r²SCAN+rVV10 run on a free-standing (011) film of 12 cation layers cut from polar orthorhombic (Pca21) ZrO2, polar axis c, with 3 H2O taken up on each face and 1 × (H⁺ taken off on the positive face and H⁺ added on the negative face) per 38 Å² cell (remark: not checked against measurements) finished: deviation of the cation interplanar spacing d_7,8 from its bulk value (planes indexed from the surface with positive polarization charge) = -0.2 %, deviation of the cation interplanar spacing d_8,9 from its bulk value (planes indexed from the surface with positive polarization charge) = 0.2 %, deviation of the cation interplanar spacing d_9,10 from its bulk value (planes indexed from the surface with positive polarization charge) = -0.3 %, deviation of the cation interplanar spacing d_10,11 from its bulk value (planes indexed from the surface with positive polarization charge) = 1.4 %